Formula & Space group & System & Theory & Result & experiment \\
\hline
iron(III) titanate & Cc & - & r²SCAN+U & total magnetic moment per atom 0.0 μB per atom & - \\
CaIn9 & P63mc & - & DFT (PBEsol) & atomic volume 27 Å³ per atom & - \\
HfNb2Te9 & P21/m & wavelength: 633, thickness: 10 & r²SCAN, from the optical spectrum & conduction-electron plasma energy 4.17 eV & - \\
zinc diarsenide & P21/c & - & HSE06 hybrid DFT & computed band gap 0.9 eV & band gap = 0.92 eV \\
MgHfH4 & R-3m & - & DFT (PBEsol) & theoretical density 6.71 g/cm³; energy above the lowest-energy combination of other phases -17 meV/atom; density of states at the Fermi level 0.12 per eV per atom & - \\
orthorhombic Y2TiO5 & Pnma & - & r²SCAN+rVV10 & compression modulus 151 GPa & - \\
La2SnSe & P4/mmm & - & r²SCAN+rVV10 & formation energy from the elements -1.6 eV atom⁻¹ & - \\
Zr5RuSb3 & P63/mcm & - & r2SCAN meta-GGA & atomic volume 21 Å³ per atom & - \\
ordered In0.5Ga0.25Al0.25P & I-42m & (110) facet & r2SCAN meta-GGA & surface formation energy 0.8 J m-2 & - \\
TaVO4 & I41md & - & Boltzmann equation in r²SCAN+U & relative contribution of phonon coherences to the lattice thermal conductivity at 300 K (BTE, r2SCAN+U) 4.52 %; mean relative phonon linewidth at 300 K (BTE, r2SCAN+U) 1.73 % & - \\
Na2ScIn3Te6 & R-3m & - & Ziman's formula (on r²SCAN's electron-phonon coupling, with PBEsol's spin-orbit correction) & phonon-limited TCR at 300 K (r2SCAN, including any SOC correction) 0.342 % per K & - \\
K3Na4Mn12Ga4As12Te4 & P-3m1 & (10-10) facet & r2SCAN meta-GGA & vacuum work function 3.5 eV & - \\
Hf3Ge & P42/n & (210) surface & r2SCAN meta-GGA & vacuum work function 3.6 eV & - \\
ZrGeAs & P4/nmm & - & r2SCAN meta-GGA & theoretical density 6.98 g/cm³; energy above the lowest-energy combination of other phases 73 meV/atom; atomisation energy per atom 4.96 eV atom⁻¹; density of states at the Fermi level 0.30 per eV per atom & - \\
lanthanum orthotantalate & P21/c & - & r2SCAN meta-GGA & formation energy from the elements -3.5 eV atom⁻¹ & - \\
Fe5CoB2 & Pmn21 & (100) facet & r2SCAN meta-GGA & vacuum work function 3.7 eV & - \\
LiAl2PS2 & Cmc21 & - & r2SCAN meta-GGA & max. principal κL (300 K, BTE, r2SCAN) 42.39 W m⁻¹ K⁻¹ & - \\
BaCdGeS4 & Fdd2 & - & r²SCAN+rVV10, for one domain at 0 K & absolute c-axis piezoelectric strain coefficient d33 1.1 pC/N & - \\
In3GaSb4 & I-42m & - & HSE06+D3 & atomic volume 32 Å³ per atom & - \\
NaTiO2 & Fd-3m & - & r2SCAN meta-GGA & atomic volume 11 Å³ per atom & - \\
iron monoxide & C2/m & - & r2SCAN meta-GGA & total magnetic moment per atom 0.0 μB per atom & - \\
w-BN & P63mc & carriers: holes & a thermal average over PBEsol's bands (fitted to HSE06's, with spin-orbit coupling) & conductivity effective mass of holes from the HSE06 band structure 0.917 mₑ & - \\
β-indium sesquiselenide & R-3m & - & HSE06 with spin-orbit coupling where it matters, over all directions & electron band mass 0.36 mₑ & In2Se3 (phase not stated): electron mass = 0.24 m_e \\
Sr2Nd4Y2Bi4O6Te & I4mm & - & r2SCAN meta-GGA & photon-energy span of the optically clear window above the lowest-lying plasmon mode 0.49 eV & - \\